Calculated properties

tetragonal AlInN2 in I-42d, #122, neutral Al vacancy, 32-site supercell by DFT (PBE) -> average displacement of first-nearest-neighbor atoms away from the defect site 0.279 Å, max. displacement of host atoms 0.280 Å
trigonal Si2CGe in P3m1, #156, neutral Ge vacancy, 36-site supercell by DFT (r2SCAN) -> average displacement of first-nearest-neighbor atoms away from the defect site -0.388 Å, max. displacement of host atoms 0.516 Å